Relaxed structures from a DFT study of interstitial H near the interface of pseudomorphic Al0.5Ga0.5N on GaN(0001)

They can include metastable forms and reference structures, such as a clean host or a free molecule. Learned potentials proposed many of the starting structures, and made any amorphous part.

A periodic cell (Al80Ga240HN320, charge +1), relaxed in HSE06:
641
Lattice="12.7344 11.0283 0 -12.7344 11.0283 0 0 0 25.6158" pbc="T T T"
N 0 1.839 0.736
N -4.778 4.594 0.682
N -1.592 4.597 0.733
N 1.588 4.595 0.692
N 4.777 4.597 0.737
N -6.37 7.351 0.682
N -3.183 7.354 0.727
N -0.004 7.352 0.688
N 3.185 7.355 0.736
N 6.365 7.352 0.688
N -11.141 10.109 0.732
N -7.962 10.107 0.688
N -4.774 10.111 0.728
N -1.595 10.109 0.682
N 1.593 10.111 0.728
N 4.773 10.108 0.683
N 7.96 10.111 0.727
N 11.14 10.108 0.684
N -9.554 12.865 0.692
N -6.365 12.867 0.736
N -3.187 12.866 0.683
N 0.001 12.868 0.726
N 3.181 12.865 0.681
N 6.368 12.868 0.726
N 9.548 12.866 0.684
N -4.777 15.623 0.688
N -1.59 15.625 0.727
N 1.589 15.622 0.681
N 4.776 15.625 0.725
N -3.182 18.382 0.727
N -0.003 18.379 0.682
N 3.185 18.382 0.727
Ga -3.191 3.673 1.337
Ga 3.178 3.674 1.343
Ga -4.782 6.43 1.335
Ga 1.585 6.432 1.342
Ga -6.372 9.186 1.338
Ga -3.179 9.193 1.349
Ga -0.006 9.189 1.337
Ga 6.362 9.189 1.338
Ga 9.555 9.193 1.349
Ga -7.964 11.943 1.342
Ga -1.597 11.945 1.335
Ga 4.769 11.946 1.335
Ga 11.135 11.944 1.34
Ga 1.596 11.951 1.348
Ga 7.962 11.951 1.349
Ga -3.188 14.702 1.337
Ga 0.005 14.708 1.348
Ga 3.178 14.702 1.334
Ga 6.371 14.708 1.348
Ga -4.78 17.46 1.339
Ga -1.587 17.464 1.349
Ga 1.586 17.458 1.335
Ga 4.78 17.464 1.348
Ga -0.007 20.215 1.338
Ga 0.003 3.679 1.356
Ga -1.589 6.437 1.353
Ga 4.781 6.438 1.356
Ga -9.547 9.191 1.353
Ga 3.188 9.196 1.353
Ga -11.139 11.949 1.356
Ga -4.769 11.95 1.353
Ga -6.361 14.708 1.356
N -3.187 3.675 3.298
N 0.001 3.678 3.311
N 3.181 3.675 3.304
N -4.778 6.432 3.296
N -1.591 6.435 3.308
N 1.589 6.433 3.303
N 4.776 6.435 3.311
N -9.55 9.191 3.307
N -6.37 9.189 3.298
N -3.182 9.192 3.304
N -0.003 9.19 3.298
N 3.184 9.192 3.308
N 6.364 9.19 3.298
N 9.552 9.192 3.304
N -11.142 11.948 3.311
N -7.962 11.946 3.302
N -4.774 11.948 3.308
N -1.594 11.947 3.296
N 1.593 11.949 3.303
N 4.773 11.947 3.295
N 7.959 11.949 3.304
N 11.14 11.946 3.3
N -6.366 14.706 3.311
N -3.186 14.704 3.298
N 0.001 14.706 3.303
N 3.181 14.704 3.294
N 6.368 14.706 3.303
N -4.778 17.461 3.3
N -1.591 17.463 3.304
N 1.589 17.46 3.295
N 4.776 17.462 3.303
N -0.003 20.217 3.298
Ga -0.003 1.837 3.935
Ga -4.776 4.596 3.934
Ga -1.595 4.595 3.933
Ga 1.592 4.596 3.939
Ga 4.774 4.595 3.936
Ga -6.368 7.352 3.934
Ga -3.187 7.352 3.931
Ga -0.001 7.354 3.937
Ga 3.182 7.353 3.935
Ga 6.368 7.354 3.937
Ga -11.145 10.108 3.933
Ga -7.959 10.109 3.936
Ga -4.777 10.108 3.931
Ga -1.592 10.111 3.934
Ga 1.59 10.111 3.931
Ga 4.776 10.112 3.934
Ga 7.957 10.11 3.931
Ga 11.142 10.109 3.935
Ga -9.551 12.867 3.939
Ga -6.368 12.866 3.935
Ga -3.182 12.867 3.934
Ga -0.001 12.866 3.93
Ga 3.184 12.868 3.933
Ga 6.365 12.866 3.93
Ga 9.549 12.867 3.935
Ga -4.774 15.624 3.936
Ga -1.592 15.623 3.93
Ga 1.592 15.624 3.933
Ga 4.773 15.623 3.93
Ga -3.184 18.381 3.931
Ga 0 18.38 3.934
Ga 3.182 18.378 3.93
N -0.001 1.838 5.896
N -4.777 4.596 5.892
N -1.594 4.595 5.894
N 1.592 4.595 5.899
N 4.773 4.595 5.898
N -6.368 7.352 5.892
N -3.186 7.353 5.89
N -0.001 7.353 5.895
N 3.182 7.353 5.896
N 6.366 7.353 5.895
N -11.144 10.109 5.894
N -7.96 10.109 5.895
N -4.777 10.108 5.891
N -1.593 10.11 5.892
N 1.59 10.111 5.891
N 4.775 10.111 5.892
N 7.958 10.11 5.89
N 11.142 10.109 5.893
N -9.552 12.867 5.899
N -6.369 12.866 5.896
N -3.183 12.866 5.892
N -0.001 12.867 5.89
N 3.183 12.867 5.891
N 6.366 12.867 5.89
N 9.549 12.867 5.892
N -4.776 15.623 5.895
N -1.592 15.623 5.89
N 1.591 15.623 5.891
N 4.774 15.623 5.889
N -3.184 18.381 5.89
N 0 18.38 5.892
N 3.182 18.379 5.89
Ga -3.187 3.676 6.522
Ga -0.002 3.677 6.525
Ga 3.183 3.676 6.528
Ga -4.777 6.433 6.523
Ga -1.595 6.434 6.521
Ga 1.59 6.434 6.525
Ga 4.775 6.434 6.525
Ga -9.552 9.187 6.521
Ga -6.367 9.189 6.522
Ga -3.185 9.19 6.523
Ga -0.001 9.193 6.522
Ga 3.182 9.194 6.521
Ga 6.367 9.193 6.522
Ga 9.549 9.19 6.523
Ga -11.144 11.946 6.525
Ga -7.96 11.946 6.525
Ga -4.774 11.946 6.521
Ga -1.591 11.948 6.523
Ga 1.591 11.949 6.523
Ga 4.774 11.949 6.523
Ga 7.956 11.948 6.522
Ga 11.139 11.946 6.521
Ga -6.368 14.705 6.525
Ga -3.182 14.704 6.522
Ga -0.001 14.704 6.522
Ga 3.183 14.705 6.523
Ga 6.365 14.704 6.522
Ga -4.774 17.463 6.521
Ga -1.592 17.461 6.522
Ga 1.591 17.46 6.523
Ga 4.774 17.46 6.523
Ga -0.002 20.217 6.522
N -3.187 3.676 8.48
N -0.001 3.678 8.49
N 3.183 3.676 8.494
N -4.777 6.433 8.481
N -1.596 6.435 8.482
N 1.589 6.432 8.488
N 4.775 6.432 8.49
N -9.552 9.187 8.482
N -6.367 9.188 8.48
N -3.185 9.19 8.484
N -0.001 9.193 8.48
N 3.182 9.194 8.482
N 6.366 9.193 8.48
N 9.549 9.19 8.484
N -11.142 11.946 8.49
N -7.962 11.946 8.488
N -4.774 11.945 8.482
N -1.592 11.948 8.481
N 1.59 11.949 8.483
N 4.774 11.949 8.481
N 7.956 11.948 8.483
N 11.139 11.946 8.48
N -6.369 14.706 8.49
N -3.182 14.704 8.48
N -0.001 14.704 8.483
N 3.183 14.705 8.481
N 6.365 14.704 8.483
N -4.774 17.463 8.479
N -1.593 17.461 8.483
N 1.591 17.46 8.481
N 4.774 17.46 8.483
N -0.003 20.217 8.48
Ga -0.007 1.835 9.107
Ga -4.778 4.596 9.112
Ga -1.6 4.597 9.109
Ga 1.591 4.596 9.116
Ga 4.774 4.595 9.118
Ga -6.368 7.35 9.112
Ga -3.188 7.352 9.115
Ga -0.006 7.357 9.107
Ga 3.181 7.358 9.106
Ga 6.373 7.357 9.106
Ga -11.145 10.102 9.109
Ga -7.959 10.102 9.107
Ga -4.777 10.107 9.114
Ga -1.593 10.111 9.112
Ga 1.589 10.112 9.114
Ga 4.776 10.113 9.111
Ga 7.957 10.111 9.114
Ga 11.142 10.108 9.111
Ga -9.551 12.866 9.116
Ga -6.365 12.862 9.106
Ga -3.181 12.867 9.111
Ga -0.002 12.867 9.115
Ga 3.183 12.868 9.113
Ga 6.364 12.867 9.115
Ga 9.548 12.867 9.111
Ga -4.769 15.627 9.106
Ga -1.592 15.623 9.114
Ga 1.592 15.623 9.113
Ga 4.772 15.622 9.116
Ga -3.183 18.381 9.114
Ga 0 18.379 9.112
Ga 3.181 18.376 9.115
N -0.011 1.833 11.067
N -4.777 4.596 11.07
N -1.603 4.597 11.07
N 1.594 4.596 11.094
N 4.771 4.594 11.098
N -6.367 7.35 11.071
N -3.19 7.351 11.077
N -0.006 7.359 11.065
N 3.179 7.359 11.068
N 6.375 7.359 11.065
N -11.147 10.099 11.07
N -7.958 10.102 11.065
N -4.779 10.106 11.076
N -1.593 10.112 11.071
N 1.587 10.11 11.076
N 4.777 10.113 11.071
N 7.957 10.11 11.076
N 11.143 10.109 11.071
N -9.55 12.869 11.094
N -6.364 12.86 11.068
N -3.181 12.868 11.07
N -0.004 12.866 11.077
N 3.184 12.868 11.072
N 6.363 12.866 11.077
N 9.55 12.868 11.07
N -4.767 15.628 11.065
N -1.593 15.622 11.076
N 1.593 15.624 11.071
N 4.771 15.621 11.077
N -3.185 18.379 11.077
N 0.001 18.379 11.071
N 3.18 18.376 11.077
Ga -3.194 3.675 11.71
Ga -0.02 3.67 11.68
Ga 3.18 3.675 11.708
Ga -4.78 6.43 11.713
Ga -1.596 6.436 11.699
Ga 1.584 6.453 11.69
Ga 4.779 6.456 11.676
Ga -9.551 9.185 11.699
Ga -6.368 9.183 11.71
Ga -3.183 9.191 11.701
Ga -0.006 9.195 11.71
Ga 3.184 9.201 11.699
Ga 6.366 9.196 11.71
Ga 9.551 9.191 11.701
Ga -11.158 11.934 11.68
Ga -7.947 11.932 11.69
Ga -4.767 11.944 11.699
Ga -1.593 11.947 11.713
Ga 4.772 11.949 11.713
Ga 7.958 11.95 11.702
Ga 11.132 11.942 11.71
Ga 1.592 11.951 11.702
Ga -6.346 14.698 11.676
Ga -3.18 14.703 11.71
Ga 0.003 14.705 11.702
Ga 3.18 14.703 11.714
Ga 6.365 14.705 11.703
Ga -4.775 17.463 11.709
Ga -1.59 17.461 11.702
Ga 1.588 17.457 11.713
Ga 4.776 17.46 11.702
Ga -0.006 20.211 11.71
N 0 3.685 13.633
N 4.811 6.484 13.633
N -11.135 11.944 13.633
N -6.306 14.711 13.633
N -3.222 3.658 13.68
N -4.806 6.414 13.682
N 1.552 6.444 13.657
N -1.563 6.452 13.657
N -9.522 9.206 13.657
N -6.394 9.166 13.68
N -3.153 9.208 13.658
N -0.034 9.181 13.68
N 3.213 9.213 13.656
N 6.339 9.182 13.68
N 9.579 9.208 13.658
N -7.97 11.909 13.657
N -1.622 11.932 13.681
N 4.744 11.932 13.682
N 11.108 11.928 13.68
N -4.742 11.963 13.656
N 1.622 11.967 13.658
N 7.988 11.967 13.658
N -3.207 14.686 13.68
N 0.032 14.722 13.658
N 3.152 14.687 13.682
N 6.394 14.722 13.658
N -4.807 17.444 13.68
N 1.56 17.443 13.682
N -1.563 17.477 13.658
N 4.805 17.478 13.658
N -0.036 20.195 13.68
N 3.152 3.659 13.776
Al 1.505 4.643 14.181
Ga 4.874 4.653 14.185
Al -9.553 12.769 14.181
Ga -0.009 1.834 14.268
Al -4.783 4.594 14.263
Ga -1.611 4.599 14.274
Al -6.368 7.346 14.263
Ga -3.186 7.355 14.276
Al -0.014 7.368 14.26
Ga 3.182 7.367 14.268
Al 6.378 7.371 14.26
Ga -11.15 10.091 14.274
Al -7.954 10.09 14.26
Ga -4.772 10.107 14.275
Al -1.596 10.113 14.263
Ga 1.592 10.117 14.275
Al 4.774 10.114 14.262
Ga 7.963 10.116 14.276
Al 11.138 10.106 14.262
Ga -6.356 12.859 14.268
Al -3.182 12.865 14.262
Ga 0.002 12.869 14.277
Al 3.181 12.868 14.263
Ga 6.367 12.869 14.277
Al 9.545 12.866 14.262
Al -4.755 15.625 14.26
Ga -1.584 15.624 14.276
Al 1.591 15.622 14.264
Ga 4.775 15.624 14.277
Ga -3.179 18.383 14.276
Al -0.003 18.375 14.263
Ga 3.185 18.376 14.276
Ga 3.178 3.674 16.053
N 1.524 4.598 16.098
N -9.583 12.807 16.098
N 0.033 1.858 16.229
N -4.809 4.576 16.16
N -1.563 4.611 16.233
N 4.823 4.624 16.178
N -6.401 7.333 16.16
N -0.032 7.333 16.158
N 6.331 7.332 16.157
N -3.156 7.369 16.235
N 3.21 7.364 16.229
N -11.115 10.128 16.233
N -7.992 10.093 16.158
N -4.749 10.127 16.234
N -1.626 10.091 16.16
N 1.62 10.125 16.234
N 4.742 10.089 16.159
N 7.987 10.126 16.235
N 11.11 10.092 16.159
N -3.219 12.848 16.159
N 3.15 12.847 16.16
N 9.519 12.848 16.159
N -6.345 12.885 16.229
N 0.027 12.883 16.235
N 6.395 12.883 16.235
N -4.812 15.604 16.157
N -1.564 15.64 16.235
N 1.558 15.605 16.16
N 4.803 15.64 16.235
N -3.157 18.397 16.235
N -0.034 18.362 16.16
N 3.211 18.398 16.235
Ga -3.197 3.67 16.805
Al -0.002 3.675 16.799
Ga -4.786 6.427 16.805
Al -1.589 6.437 16.8
Ga 1.582 6.439 16.806
Al 4.778 6.444 16.798
Al -9.547 9.191 16.8
Ga -6.375 9.182 16.805
Al -3.179 9.194 16.8
Ga -0.011 9.189 16.805
Al 3.188 9.197 16.799
Ga 6.358 9.189 16.804
Al 9.555 9.194 16.8
Al -11.145 11.947 16.799
Ga -7.96 11.937 16.805
Al -4.769 11.949 16.799
Ga -1.601 11.943 16.805
Ga 4.765 11.943 16.804
Ga 11.13 11.941 16.804
Al 1.596 11.951 16.8
Al 7.963 11.951 16.8
Al -6.357 14.703 16.798
Ga -3.191 14.699 16.805
Al 0.005 14.707 16.8
Ga 3.173 14.699 16.805
Al 6.37 14.707 16.8
Ga -4.784 17.458 16.804
Al -1.587 17.464 16.8
Ga 1.582 17.455 16.805
Al 4.779 17.463 16.8
Ga -0.012 20.211 16.805
H 3.19 3.684 17.985
N 0.042 3.701 18.694
N 4.809 6.447 18.692
N -1.558 6.453 18.694
N -9.518 9.212 18.694
N -3.151 9.211 18.694
N 3.217 9.204 18.694
N 9.585 9.211 18.694
N -11.101 11.973 18.694
N -4.747 11.97 18.694
N 1.625 11.966 18.694
N 7.994 11.967 18.694
N -6.34 14.728 18.692
N 0.033 14.724 18.694
N 6.401 14.724 18.694
N -1.559 17.482 18.694
N 4.809 17.482 18.694
N -3.215 3.658 18.763
N -4.807 6.415 18.763
N 1.559 6.41 18.763
N -6.399 9.173 18.763
N -0.032 9.173 18.763
N 6.335 9.172 18.762
N -7.996 11.932 18.763
N -1.626 11.93 18.763
N 4.743 11.928 18.763
N 11.116 11.933 18.763
N -3.217 14.686 18.762
N 3.151 14.686 18.763
N -4.809 17.443 18.763
N 1.559 17.444 18.763
N -0.032 20.202 18.763
N 3.156 3.662 18.99
Ga 0.008 1.844 19.342
Al -4.783 4.592 19.334
Ga -1.591 4.602 19.337
Al -6.374 7.348 19.334
Ga -3.178 7.358 19.336
Al -0.012 7.355 19.336
Ga 3.191 7.359 19.343
Al 6.365 7.355 19.336
Ga -11.137 10.108 19.337
Al -7.963 10.099 19.336
Ga -4.768 10.114 19.336
Al -1.599 10.108 19.334
Ga 1.599 10.115 19.336
Al 4.769 10.107 19.334
Ga 7.968 10.116 19.335
Al 11.136 10.107 19.335
Ga -6.358 12.871 19.343
Al -3.19 12.863 19.334
Ga 0.008 12.871 19.335
Al 3.177 12.863 19.333
Ga 6.375 12.871 19.335
Al 9.545 12.863 19.335
Al -4.775 15.622 19.336
Ga -1.582 15.629 19.335
Al 1.586 15.62 19.334
Ga 4.783 15.628 19.334
Ga -3.174 18.387 19.336
Al -0.006 18.376 19.334
Ga 3.191 18.383 19.335
Al 1.537 4.621 19.397
Ga 4.838 4.633 19.401
Al -9.557 12.807 19.397
N -4.811 4.575 21.225
N -6.402 7.332 21.226
N -0.034 7.332 21.227
N 6.33 7.332 21.227
N -7.994 10.091 21.227
N -1.628 10.09 21.226
N 4.739 10.088 21.226
N 11.107 10.09 21.226
N -3.22 12.847 21.226
N 3.148 12.846 21.225
N 9.516 12.846 21.226
N -4.813 15.602 21.227
N 1.556 15.604 21.225
N -0.036 18.361 21.226
N 0.032 1.857 21.301
N -1.562 4.612 21.297
N 1.547 4.581 21.267
N 4.814 4.618 21.336
N -3.153 7.37 21.295
N 3.214 7.368 21.301
N -11.114 10.128 21.297
N -4.746 10.128 21.295
N 1.622 10.126 21.295
N 7.989 10.127 21.295
N -9.586 12.836 21.266
N -6.339 12.886 21.301
N 0.029 12.884 21.294
N 6.397 12.884 21.294
N -1.563 15.641 21.295
N 4.805 15.642 21.294
N -3.155 18.398 21.295
N 3.213 18.4 21.295
Ga -3.197 3.67 21.868
Al -0.005 3.677 21.889
Ga 3.172 3.67 21.895
Ga -4.786 6.427 21.866
Al -1.588 6.437 21.87
Ga 1.578 6.439 21.888
Al 4.783 6.446 21.89
Al -9.546 9.193 21.87
Ga -6.377 9.182 21.868
Al -3.179 9.194 21.867
Ga -0.012 9.187 21.868
Al 3.188 9.196 21.87
Ga 6.357 9.187 21.867
Al 9.555 9.194 21.867
Al -11.145 11.944 21.889
Ga -7.962 11.934 21.888
Al -4.769 11.95 21.87
Ga -1.602 11.942 21.866
Ga 4.764 11.942 21.865
Ga 11.13 11.941 21.869
Al 1.597 11.951 21.866
Al 7.963 11.951 21.867
Al -6.353 14.706 21.889
Ga -3.192 14.699 21.867
Al 0.005 14.708 21.866
Ga 3.173 14.699 21.864
Al 6.371 14.708 21.866
Ga -4.786 17.456 21.869
Al -1.587 17.464 21.867
Ga 1.581 17.455 21.865
Al 4.78 17.464 21.866
Ga -0.012 20.211 21.868
N -3.218 3.657 23.824
N 0.031 3.695 23.776
N 3.149 3.657 23.841
N -4.81 6.414 23.823
N 1.557 6.417 23.838
N -1.557 6.454 23.763
N 4.81 6.457 23.777
N -9.516 9.212 23.763
N -6.402 9.171 23.824
N -3.149 9.211 23.761
N -0.035 9.171 23.824
N 3.218 9.211 23.763
N 6.333 9.171 23.824
N 9.585 9.211 23.761
N -7.991 11.927 23.838
N -1.627 11.928 23.823
N 4.741 11.928 23.822
N 11.108 11.928 23.826
N -11.111 11.966 23.776
N -4.741 11.968 23.764
N 1.626 11.968 23.76
N 7.994 11.968 23.761
N -6.33 14.723 23.777
N -3.218 14.685 23.824
N 0.035 14.725 23.76
N 3.149 14.685 23.822
N 6.402 14.725 23.76
N -4.811 17.442 23.825
N 1.557 17.443 23.822
N -1.558 17.482 23.761
N 4.81 17.482 23.76
N -0.035 20.199 23.824
Ga 0.001 1.839 24.404
Al -4.781 4.593 24.4
Ga -1.591 4.6 24.399
Al 1.585 4.595 24.412
Ga 4.783 4.601 24.404
Al -6.372 7.35 24.4
Ga -3.18 7.356 24.392
Al -0.007 7.353 24.407
Ga 3.188 7.36 24.404
Al 6.365 7.353 24.407
Ga -11.139 10.109 24.399
Al -7.963 10.104 24.407
Ga -4.77 10.112 24.393
Al -1.597 10.108 24.4
Ga 1.596 10.114 24.393
Al 4.771 10.109 24.401
Ga 7.964 10.114 24.392
Al 11.138 10.107 24.402
Al -9.556 12.862 24.412
Ga -6.359 12.868 24.404
Al -3.187 12.865 24.401
Ga 0.005 12.87 24.39
Al 3.179 12.865 24.398
Ga 6.372 12.87 24.39
Al 9.545 12.865 24.401
Al -4.776 15.623 24.407
Ga -1.586 15.627 24.391
Al 1.588 15.621 24.398
Ga 4.78 15.627 24.39
Ga -3.178 18.384 24.392
Al -0.004 18.378 24.4
Ga 3.188 18.383 24.391
